A free-standing 1.07 nm thick (0001) film of Ru (P63/mmc) (5 atomic layers, with 7.9 F atoms/nm² adsorbed in an ordered layer on the top face, 300 K, current along [1-100]) was studied in RPBE on rescaled r2SCAN geometries (remark: not checked against measurements), where its ballistic conductance per width equals 20.2 G₀/nm, its ballistic conductance per cross-sectional area equals 1.45 ×10¹⁵ S/m², its ratio to the bulk's ballistic conductance per area equals 1.05, its ratio to the bulk's conductivity (at the same constant relaxation time) equals 0.783 and its ratio to the clean film's ballistic conductance (along the same crystal direction) equals 0.847. A freestanding 0.38 nm (100) film of Rh (Fm-3m) (at 300 K, for charge transport in the [001] direction in a slab of 2 atomic planes) was studied in r2SCAN (remark: not checked against measurements; magnetic here, unlike the bulk, perhaps spuriously; functionals differ widely on its moments), where its ballistic conductance per width (Fermi level shifted by -0.2 eV) equals 8.88 G₀/nm, its ballistic conductance per width (Fermi level shifted by -0.1 eV) equals 8.97 G₀/nm, its ballistic conductance per width (Fermi level shifted by +0.1 eV) equals 10.4 G₀/nm and its ballistic conductance per width (Fermi level shifted by +0.2 eV) equals 10.7 G₀/nm. A free-standing 1.4 nm thick (111) film of Co (Fm-3m) (7 atomic layers, 300 K, current along [10-1]) was studied in RPBE on rescaled PBEsol geometries (remark: not checked against measurements), where its ballistic conductance per width (Fermi level shifted by -0.2 eV) equals 21.9 G₀/nm, its ballistic conductance per width (Fermi level shifted by -0.1 eV) equals 21.2 G₀/nm, its ballistic conductance per width (Fermi level shifted by +0.1 eV) equals 23.2 G₀/nm and its ballistic conductance per width (Fermi level shifted by +0.2 eV) equals 24.5 G₀/nm. Within PBEsol on rescaled r2SCAN geometries, a freestanding 0.77 nm (100) film of NiSi (Pnma) (12 atomic layers thick, terminated on each side by Si 0.87 Å above the next Ni plane before relaxation, ordered top-side Cl adsorption at 5.4×10¹⁴ atoms/cm², [010] transport at 300 K) (remark: not checked against measurements) is found to have a ballistic conductance per width of 5.67 G₀/nm, a ballistic conductance per cross-sectional area of 0.574 ×10¹⁵ S/m², a ratio to the bulk's ballistic conductance per area of 0.994, a ratio to the bulk's conductivity (at the same constant relaxation time) of 0.603 and a ratio to the clean film's ballistic conductance (along the same crystal direction) of 0.869. A freestanding 1.16 nm (100) film of Ta (Im-3m) (at 300 K, for charge transport in the [001] direction in a slab of 7 atomic planes) was studied in PBEsol + non-self-consistent spin-orbit coupling on rescaled r2SCAN geometries (remark: not checked against measurements), where its ballistic conductance per width equals 15.7 G₀/nm, its ballistic conductance per cross-sectional area equals 1.06 ×10¹⁵ S/m², its ratio to the bulk's ballistic conductance per area equals 0.569 and its ratio to the bulk's conductivity (at the same constant relaxation time) equals 0.432. A freestanding 1.86 nm (100) film of Au (Fm-3m) (at 300 K, for charge transport in the [001] direction in a slab of 9 atomic planes) was studied in RPBE on rescaled r2SCAN geometries (remark: not checked against measurements), where its ballistic conductance per width equals 19.5 G₀/nm, its ballistic conductance per cross-sectional area equals 0.801 ×10¹⁵ S/m², its ratio to the bulk's ballistic conductance per area equals 0.956 and its ratio to the bulk's conductivity (at the same constant relaxation time) equals 0.911. Within r2SCAN, a free-standing 0.39 nm thick (100) film of Ir (Fm-3m) (2 atomic layers, 300 K, current along [001]) (remark: not checked against measurements; the relaxation wasn't fully converged; magnetic here, unlike the bulk, perhaps spuriously; functionals differ widely on its moments) is found to have a ballistic conductance per width of 10.7 G₀/nm, a ballistic conductance per cross-sectional area of 2.15 ×10¹⁵ S/m², a ratio to the bulk's ballistic conductance per area of 1.06, a ratio to the bulk's conductivity (at the same constant relaxation time) of 0.752 and a share of the ballistic conductance in the majority spin channel of 41 %. Within PBEsol on rescaled r2SCAN geometries, a freestanding 0.37 nm (111) film of TiN (Fm-3m) (3 atomic layers, Ti-terminated on both sides, T = 300 K, transport along [1-21]) (remark: not checked against measurements) is found to have a ballistic conductance per width (Fermi level shifted by -0.2 eV) of 5.03 G₀/nm, a ballistic conductance per width (Fermi level shifted by -0.1 eV) of 4.99 G₀/nm, a ballistic conductance per width (Fermi level shifted by +0.1 eV) of 5.16 G₀/nm and a ballistic conductance per width (Fermi level shifted by +0.2 eV) of 5.15 G₀/nm. A freestanding 0.81 nm (111) film of RhSi (P2_13) (asymmetric slab of 12 atomic layers, Rh-terminated top surface cut 0.81 Å above the next Si layer, T = 300 K, transport along [1-21]) was studied in PBEsol on rescaled r2SCAN geometries (remark: not checked against measurements; very sensitive to the Fermi level), where its ballistic conductance per width (Fermi level shifted by -0.2 eV) equals 2.76 G₀/nm, its ballistic conductance per width (Fermi level shifted by -0.1 eV) equals 3.81 G₀/nm, its ballistic conductance per width (Fermi level shifted by +0.1 eV) equals 1.13 G₀/nm and its ballistic conductance per width (Fermi level shifted by +0.2 eV) equals 0.110 G₀/nm. Within r2SCAN, a free-standing 1.09 nm thick (010) film of TiSi (Pnma) (6 atomic layers, 300 K, current along [100]) (remark: not checked against measurements) is found to have a ballistic conductance per width of 3.35 G₀/nm, a ballistic conductance per cross-sectional area of 0.238 ×10¹⁵ S/m², a ratio to the bulk's ballistic conductance per area of 0.998 and a ratio to the bulk's conductivity (at the same constant relaxation time) of 0.470. A free-standing 0.43 nm thick (111) film of RuAl (Pm-3m) (5 atomic layers, both faces Al-terminated, 300 K, current along [10-1]) was studied in PBEsol + non-self-consistent spin-orbit coupling on rescaled r2SCAN geometries (remark: not checked against measurements; functionals differ widely on its moments), where its ballistic conductance per width equals 3.91 G₀/nm, its ballistic conductance per cross-sectional area equals 0.705 ×10¹⁵ S/m², its ratio to the bulk's ballistic conductance per area equals 0.528 and its ratio to the bulk's conductivity (at the same constant relaxation time) equals 0.329. Within PBEsol on rescaled r2SCAN geometries, a freestanding 0.72 nm (100) film of NiSi2 (Fm-3m) (5 atomic layers, Si-terminated on both sides, T = 300 K, transport along [001]) (remark: not checked against measurements) is found to have a ballistic conductance per width of 9.78 G₀/nm, a ballistic conductance per cross-sectional area of 1.05 ×10¹⁵ S/m², a ratio to the bulk's ballistic conductance per area of 1.91 and a ratio to the bulk's conductivity (at the same constant relaxation time) of 2.16. Within r2SCAN, a free-standing 1.06 nm thick (110) film of IrAl (Pm-3m) (5 atomic layers, with 7.9 N atoms/nm² adsorbed in an ordered layer on the top face, 300 K, current along [1-10]) (remark: not checked against measurements; the adsorbed layer is unstable against desorbing as molecules) is found to have a ballistic conductance per width of 5.66 G₀/nm, a ballistic conductance per cross-sectional area of 0.414 ×10¹⁵ S/m², a ratio to the bulk's ballistic conductance per area of 1.35, a ratio to the bulk's conductivity (at the same constant relaxation time) of 1.04 and a ratio to the clean film's ballistic conductance (along the same crystal direction) of 0.784. A freestanding 1.11 nm (110) film of Pt (Fm-3m) (at 300 K, for charge transport in the [1-10] direction in a slab of 8 atomic planes) was studied in r2SCAN on rescaled PBEsol geometries (remark: not checked against measurements), where its ballistic conductance per width (Fermi level shifted by -0.2 eV) equals 25.6 G₀/nm, its ballistic conductance per width (Fermi level shifted by -0.1 eV) equals 26.8 G₀/nm, its ballistic conductance per width (Fermi level shifted by +0.1 eV) equals 23.7 G₀/nm and its ballistic conductance per width (Fermi level shifted by +0.2 eV) equals 20.6 G₀/nm. A freestanding 1.77 nm (111) film of RuSi (Pm-3m) (21 atomic layers, Si-terminated on both sides, T = 300 K, transport along [10-1]) was studied in r2SCAN (remark: not checked against measurements), where its ballistic conductance per width equals 9.15 G₀/nm, its ballistic conductance per cross-sectional area equals 0.401 ×10¹⁵ S/m², its ratio to the bulk's ballistic conductance per area equals 0.932 and its ratio to the bulk's conductivity (at the same constant relaxation time) equals 0.701. A freestanding 1.12 nm (10-10) film of MoP (P-6m2) (asymmetric slab of 8 atomic layers, P-terminated top surface, T = 300 K, transport along [1-210]) was studied in PBEsol on rescaled r2SCAN geometries (remark: not checked against measurements), where its ballistic conductance per width equals 8.12 G₀/nm, its ballistic conductance per cross-sectional area equals 0.565 ×10¹⁵ S/m², its ratio to the bulk's ballistic conductance per area equals 0.900 and its ratio to the bulk's conductivity (at the same constant relaxation time) equals 0.516. A free-standing 1.07 nm thick (100) film of Cu (Fm-3m) (6 atomic layers, with 7.8 H atoms/nm² adsorbed in an ordered layer on the top face, 300 K, current along [011]) was studied in RPBE on rescaled r2SCAN geometries (remark: not checked against measurements), where its ballistic conductance per width (Fermi level shifted by -0.2 eV) equals 8.86 G₀/nm, its ballistic conductance per width (Fermi level shifted by -0.1 eV) equals 9.23 G₀/nm, its ballistic conductance per width (Fermi level shifted by +0.1 eV) equals 10.6 G₀/nm and its ballistic conductance per width (Fermi level shifted by +0.2 eV) equals 11.3 G₀/nm. A free-standing 0.45 nm thick (112) film of TaAs (I41md) (4 atomic layers, unlike faces with the top one Ta-terminated, 300 K, current along [1-10]) was studied in PBEsol on rescaled r2SCAN geometries (remark: not checked against measurements), where its ballistic conductance per width (Fermi level shifted by -0.2 eV) equals 2.63 G₀/nm, its ballistic conductance per width (Fermi level shifted by -0.1 eV) equals 1.28 G₀/nm, its ballistic conductance per width (Fermi level shifted by +0.1 eV) equals 0.924 G₀/nm and its ballistic conductance per width (Fermi level shifted by +0.2 eV) equals 1.75 G₀/nm. A freestanding 1.02 nm (100) film of Al3Sc (Pm-3m) (5-atomic-layer slab, Al termination on both surfaces, ordered F overlayer adsorbed on the upper one at a coverage of 6 atoms/nm², 300 K, current ∥ [010]) was studied in r2SCAN (remark: not checked against measurements), where its ballistic conductance per width equals 5.74 G₀/nm, its ballistic conductance per cross-sectional area equals 0.435 ×10¹⁵ S/m², its ratio to the bulk's ballistic conductance per area equals 0.749, its ratio to the bulk's conductivity (at the same constant relaxation time) equals 0.484 and its ratio to the clean film's ballistic conductance (along the same crystal direction) equals 0.814. A freestanding 1.23 nm (111) film of CoSi2 (Fm-3m) (12 atomic layers thick, terminated on each side by Si 0.77 Å above the next Co plane before relaxation, ordered top-side N adsorption at 8.2×10¹⁴ atoms/cm², [10-1] transport at 300 K) was studied in PBEsol on rescaled r2SCAN geometries (remark: not checked against measurements), where its ballistic conductance per width (Fermi level shifted by -0.2 eV) equals 10.7 G₀/nm, its ballistic conductance per width (Fermi level shifted by -0.1 eV) equals 10.9 G₀/nm, its ballistic conductance per width (Fermi level shifted by +0.1 eV) equals 10.2 G₀/nm and its ballistic conductance per width (Fermi level shifted by +0.2 eV) equals 9.07 G₀/nm. A freestanding 1.05 nm (110) film of RhAl (Pm-3m) (thickness: 5 atomic layers, top-side adsorbate: ordered H at 8 atoms/nm², temperature: 300 K, transport direction: [001]) was studied in PBEsol on rescaled r2SCAN geometries (remark: not checked against measurements), where its ballistic conductance per width (Fermi level shifted by -0.2 eV) equals 9.08 G₀/nm, its ballistic conductance per width (Fermi level shifted by -0.1 eV) equals 8.31 G₀/nm, its ballistic conductance per width (Fermi level shifted by +0.1 eV) equals 7.20 G₀/nm and its ballistic conductance per width (Fermi level shifted by +0.2 eV) equals 7.21 G₀/nm. Within RPBE on rescaled r2SCAN geometries, a freestanding 0.68 nm (110) film of MoSi2 (I4/mmm) (thickness: 3 atomic layers, top-side adsorbate: ordered F at 5.6 atoms/nm², temperature: 300 K, transport direction: [1-10]) (remark: not checked against measurements) is found to have a ballistic conductance per width (Fermi level shifted by -0.2 eV) of 6.24 G₀/nm, a ballistic conductance per width (Fermi level shifted by -0.1 eV) of 5.68 G₀/nm, a ballistic conductance per width (Fermi level shifted by +0.1 eV) of 3.97 G₀/nm and a ballistic conductance per width (Fermi level shifted by +0.2 eV) of 4.13 G₀/nm. Within PBEsol on rescaled r2SCAN geometries, a free-standing 0.22 nm thick (110) film of W (Im-3m) (1 atomic layer, 300 K, current along [1-1-1]) (remark: not checked against measurements) is found to have a ballistic conductance per width of 9.39 G₀/nm, a ballistic conductance per cross-sectional area of 3.26 ×10¹⁵ S/m², a ratio to the bulk's ballistic conductance per area of 3.42 and a ratio to the bulk's conductivity (at the same constant relaxation time) of 2.79. A freestanding 0.68 nm (110) film of WSi2 (I4/mmm) (thickness: 3 atomic layers, top-side adsorbate: ordered O at 5.6 atoms/nm², temperature: 300 K, transport direction: [1-10]) was studied in RPBE on rescaled r2SCAN geometries (remark: not checked against measurements), where its ballistic conductance per width (Fermi level shifted by -0.2 eV) equals 5.81 G₀/nm, its ballistic conductance per width (Fermi level shifted by -0.1 eV) equals 6.55 G₀/nm, its ballistic conductance per width (Fermi level shifted by +0.1 eV) equals 4.37 G₀/nm and its ballistic conductance per width (Fermi level shifted by +0.2 eV) equals 3.63 G₀/nm.